We ran r²SCAN on Ba<sub>2</sub>CaRuSb<sub>3</sub> [P1] and found that its heat of formation is -0.96 eV atom⁻¹.
When ScMg<sub>2</sub>Si<sub>2</sub> [P4/mmm] is calculated with r²SCAN, the heat of formation is -0.25 eV atom⁻¹.
We ran r²SCAN on Y<sub>2</sub>Cu<sub>5</sub>Bi [Pmm2] and found that its heat of formation is -0.39 eV atom⁻¹.
When Sr2V2O5 [Ama2] is calculated with r²SCAN+U, the heat of formation is -2.80 eV atom⁻¹.
We ran r²SCAN on Fe<sub>2</sub>SnGe [P2<sub>1</sub>] and found that its heat of formation is 0.25 eV atom⁻¹.
We ran r²SCAN+U+rVV10 on MnFe<sub>6</sub>In<sub>4</sub>AlO<sub>18</sub> [P1] and found that its heat of formation is -1.90 eV atom⁻¹.
When HfAgSn<sub>2</sub> [P4/mmm] is calculated with r²SCAN, the heat of formation is -0.06 eV atom⁻¹.
When Zn<sub>3</sub>InBi<sub>3</sub> [P3] is calculated with r²SCAN+rVV10, the heat of formation is 0.01 eV atom⁻¹.
We ran r²SCAN+rVV10 on Mn<sub>2</sub>Re<sub>4</sub>O<sub>16</sub>(O<sub>2</sub>)·12H<sub>2</sub>O [P-1] and found that its heat of formation is -1.31 eV atom⁻¹.
We ran r²SCAN on GdInO<sub>2</sub> [C2/m] and found that its heat of formation is -2.67 eV atom⁻¹.
We ran r²SCAN on Tl<sub>2</sub>MoSe<sub>4</sub> [P-62m] and found that its heat of formation is -0.30 eV atom⁻¹.
We ran r²SCAN+rVV10 on Ga<sub>2</sub>Se [P-3m1] and found that its heat of formation is -0.24 eV atom⁻¹.
When Ti<sub>2</sub>MoN<sub>4</sub> [Pnma] is calculated with r²SCAN, the heat of formation is -1.31 eV atom⁻¹.
We ran r²SCAN on Nb<sub>2</sub>V<sub>5</sub>Cu<sub>3</sub> [Amm2] and found that its heat of formation is 0.03 eV atom⁻¹.
When Cu<sub>3</sub>GaO<sub>6</sub> [I4<sub>1</sub>/amd] is calculated with r²SCAN, the heat of formation is -0.91 eV atom⁻¹.
When AgInO(AsO<sub>4</sub>) [P-1] is calculated with r²SCAN, the heat of formation is -1.18 eV atom⁻¹.
We ran r²SCAN on Sc<sub>4</sub>AlN<sub>5</sub> [Cmc2<sub>1</sub>] and found that its heat of formation is -2.02 eV atom⁻¹.
When LiWO<sub>3</sub> [Cc] is calculated with r²SCAN+U, the heat of formation is -2.22 eV atom⁻¹.
We ran r²SCAN+rVV10 on SrHfS<sub>3</sub> [C2/m] and found that its heat of formation is -1.95 eV atom⁻¹.
When Tl<sub>3</sub>FeI<sub>5</sub> [Pmma] is calculated with r²SCAN+U+rVV10, the heat of formation is -0.60 eV atom⁻¹.
We ran r²SCAN on Ba2SnMo2N4 [P1] and found that its heat of formation is -0.70 eV atom⁻¹.
When MnTiIrO<sub>6</sub> [Pc] is calculated with r²SCAN+U, the heat of formation is -2.05 eV atom⁻¹.
When Pd<sub>2</sub>AuGaO<sub>5</sub> [P2/m] is calculated with r²SCAN, the heat of formation is -0.81 eV atom⁻¹.
We ran r²SCAN on Mn<sub>5</sub>Fe<sub>2</sub>S<sub>8</sub> [Cm] and found that its heat of formation is -0.90 eV atom⁻¹.